[DFT (PBEsol)] Sr2NiZnN in P4/mmm, #123: volume per atom = 20 A^3/atom
[MACE-MPA-0 (machine-learned potential)] NbAgCo2Ni2 in Imm2, #44: volume per atom = 13 A^3/atom
[SevenNet-l3i5 (machine-learned potential)] La2BiO2 in I4/mmm, #139: volume per atom = 24 A^3/atom
[rVV10] Sc2CF2 in P-3m1, #164: volume per atom = 13 A^3/atom
[rev-vdW-DF2] WNi3Zn2 in P4/mmm: volume per atom = 12 A^3/atom
[DFT-LDA] Al3P2Sb in I-4m2: volume per atom = 23 A^3/atom
[TM] Cd4SnSe5 in I4/mmm: volume per atom = 23 A^3/atom
[DFT (PBEsol)] La5Te in P4/mmm, #123: volume per atom = 33 A^3/atom